Simulation summary

GGA-PBEsol run on Sr3Ti2SnO9 (strontium titanium tin oxide) [P4/mmm], -2.4% uniaxial strain along [001] finished: mean strain normal to the load axis = 0.573 %
GGA-PBE run on Hf2Ti2C3N [R-3m], -1.5% uniaxial strain along [0001] finished: mean strain normal to the load axis = 0.302 %
GGA-PBEsol run on PbCdSSe [R3m], +1% uniaxial strain along [0001] finished: mean strain normal to the load axis = -0.355 %
GGA-PBE run on Zr3Si5C8 [P3m1], +2% uniaxial strain along [0001] finished: mean strain normal to the load axis = -0.400 %
GGA-PBEsol run on ordered Ge0.25Si0.75 [R3m], +1.2% uniaxial strain along [0001] finished: mean strain normal to the load axis = -0.203 %
GGA-PBE run on 15R-ZnS [R3m], +0.5% uniaxial strain along [1-100] finished: mean strain normal to the load axis = -0.142 %
GGA-PBEsol run on GeSi3C3Sn [R3m], +1% uniaxial strain along [1-100] finished: mean strain normal to the load axis = -0.193 %
r²SCAN run on NaBaZrBiO6 [P4/nmm], -0.5% uniaxial strain along [110] finished: mean strain normal to the load axis = 0.096 %
GGA-PBEsol run on Hf5C2N3 [I4/mmm], +2.4% uniaxial strain along [001] finished: mean strain normal to the load axis = -0.336 %
GGA-PBEsol run on HfWCN [P3m1], +1.5% uniaxial strain along [0001] finished: mean strain normal to the load axis = -0.236 %
GGA-PBE run on La4MgOS6 [P63mc], +2% uniaxial strain along [0001] finished: mean strain normal to the load axis = -0.493 %
GGA-PBEsol run on ordered MnSe0.5Te0.5 [P-6m2], -2.4% uniaxial strain along [0001] finished: mean strain normal to the load axis = 0.801 %
GGA-PBE run on Pb2SnTiO6 (lead tin titanium oxide) [P4mm], +2.4% uniaxial strain along [110] finished: mean strain normal to the load axis = -0.973 %
r2SCAN+D3(BJ) run on HfSnS2Se2 [P3m1], -1.5% uniaxial strain along [11-20] finished: mean strain normal to the load axis = 0.327 %
GGA-PBEsol run on Sr5Bi3 intermetallic [P63/mcm], +2.25% uniaxial strain along [1-100] finished: mean strain normal to the load axis = -0.520 %
PBE+D3(BJ) run on rhombohedral MoS2, +2% uniaxial strain along [0001] finished: mean strain normal to the load axis = -0.092 %